Computed values

According to rVV10, WSTe [P3m1, No. 156] has a volume of 22.3 Å³/atom.